When the transition state of the gas-phase insertion Ti(CH3)2Cp2 + SiCl2 → Ti(SiCl2CH3)(CH3)Cp2 (singlet path) is calculated with ωB97X-D3(BJ), the r_Ti–C (breaking bond) is 2.16 Å, the Mayer bond order of the breaking Ti–C bond is 1.05, the d(Ti–Si) of the forming bond is 3.89 Å, the MBO(Ti···Si) for the bond being formed is 0.08, the d(Si–C) of the forming bond is 3.14 Å and the MBO(Si···C) for the bond being formed is 0.08. We ran ωB97X-D3(BJ) on the gas-phase insertion Ti(CH3)2Cp2 + SiF2 → Ti(SiF2CH3)(CH3)Cp2 and found that its Ti···C separation in the product after cleavage of this bond is 3.81 Å, its MBO of the broken Ti–C bond in the product is 0.02, its Ti-Si distance in the product (new bond) is 2.46 Å, its BO_Mayer(Ti–Si) of the new bond in the product is 0.81, its Si-C distance in the product (new bond) is 1.87 Å and its BO_Mayer(Si–C) of the new bond in the product is 1.14. When an intermediate of the gas-phase ligand exchange Ti(CH3)2Cp2 + AlH3 → TiH(CH3)2Cp + AlH2Cp (singlet, with both the old and the new bonds) is calculated with ωB97X-D3(BJ), the distance between the Ti and C atoms whose bond is broken in the reaction is 2.40 Å, the Mayer bond order of the Ti–C bond broken in the reaction is 0.67, the distance between the Al and H atoms whose bond is broken in the reaction is 1.63 Å, the Mayer bond order of the Al–H bond broken in the reaction is 0.51, the separation of the titanium and hydrogen atoms between which the reaction forms a bond is 1.83 Å and the Ti–H Mayer BO (bond made in the reaction) is 0.44. We ran ωB97X-D3(BJ) on the reactant complex of the gas-phase ligand exchange AlH(CH3)2 + TiCl4 → AlH(CH3)Cl + Ti(CH3)Cl3 (singlet) and found that its separation of the titanium and carbon atoms between which the reaction forms a bond is 4.22 Å and its Ti–C Mayer BO (bond made in the reaction) is 0.00.